First-principles data

MS-PBEl run on PdRb2SSe (space group Cmc21, No. 36) finished: electron effective mass = 0.79 m_e
r²SCAN+D3(BJ)-ATM run on SnBa3S4 (space group Pmm2, No. 25), V_S^{0} (next to 6 Ba), 32-atom cell, from the pure elements (remark: doubtful: it includes the strain energy of another functional's geometry) finished: energy of formation = 4.88 eV